DFT results

arsenic(III) sulfide (#11), cell parameters taken from Sb2S3 by SOGGA11 -> reflectance at 589 nm 54.88 %, refractive index at 589 nm 3.147, extinction coefficient at 589 nm 3.271, refractive index at 193 nm 1.250, extinction coefficient at 193 nm 1.547 [measured: unstrained As2S3 (amorphous): refractive index = 2.4 (fiber glass)]
MgHfN2 (#156) by LDA -> formation energy -1.64 eV/atom
MnFePtNi5 (#38), cell parameters taken from MnFeCoNi5 by LDA -> density of states within about 0.2 eV of the Fermi level 0.898 states/eV per atom, spin polarisation near the Fermi level -11.81 %, largest spin moment on one atom 3.036 μB
Bi12TiO20 (#197) by r²SCAN -> calculated band gap 2.81 eV [measured: band gap = 3.1 eV (sillenite, single crystal)]
Ta4PdCu (#123) by GGA-PBEsol (remark: doubtful: the cell is unstable against strain in DFT) -> elastic constant C11 312.4 GPa, elastic constant C12 156.3 GPa, elastic constant C13 150.5 GPa, elastic constant C33 317.8 GPa, elastic constant C44 71.29 GPa
LiBrF6 (#166) by PBE0 -> calculated smallest direct gap 5.410 eV
VHfCN (#160), -1.5% uniaxial strain parallel to [1-100] by PET-MAD-S 1.6 (machine-learned potential) -> volume 10.3 Å³/atom
C6H14N4O6 (#14), (100) plane strained biaxially by +3% by SG4 (remark: doubtful) -> electron effective mass 8.00 m_e
Mg2Al (#63) by SevenNet-l3i5 (machine-learned potential) -> elastic Debye temperature 257.1 K
PtAl5 (#164) by MACE-MPA-0 (machine-learned potential) -> volume 16.2 Å³/atom
ordered CaIn0.8Al0.2 (#123), cell parameters taken from Ca5Mg4Al by r²SCAN+SOC -> density of states within about 0.2 eV of the Fermi level 0.438 states/eV per atom
calcium nickel nitride (#123), +1.6% uniaxial strain parallel to [001] by r²SCAN -> calculated band gap 0.00 eV
Y4InGaN2 (P-6m2) by GGA-PBEsol -> volume 19.9 Å³/atom
FeBi2F8 (C2/m) by r²SCAN+rVV10 -> volume 14.3 Å³/atom
PdTe5 (C2/m), +2% biaxial strain in the (001) plane, other dimensions held by r²SCAN -> reflectance at 589 nm 60.81 %, refractive index at 589 nm 3.343, extinction coefficient at 589 nm 3.907, refractive index at 193 nm 1.460, extinction coefficient at 193 nm 1.470
TaTiPtSe6 (#8), under an applied pressure of 1 GPa by r²SCAN+rVV10 -> density of states within about 0.2 eV of the Fermi level 0.511 states/eV per atom
Pd2Te (P63/mmc) by MS2 -> calculated band gap 0.00 eV
carbonyl sulfide (#160), under an applied pressure of 4.5 GPa by optB88-vdW -> volume 15.9 Å³/atom
Cd5HgS3Te3 (#8), (001) plane strained biaxially by +1.6% by Stillinger-Weber (force field) -> energy relative to the unstrained cell 3.727 meV/atom, mean in-plane stress, positive in tension 1.276 GPa
RuPdNi2B2 (#42), (010) plane strained biaxially by -0.8% by r²SCAN -> volume 10.0 Å³/atom
Tl2NiCl5 (#107) by HSE -> volume 29.8 Å³/atom
B3AlSb3As (Pmm2) by HSE -> calculated band gap 0.55 eV
TaHg3 (P-6m2) by GGA-PBEsol -> elastic Debye temperature 173.1 K
NbMnRuGa (F-43m) by LDA -> magnetic moment 0.20 μB/atom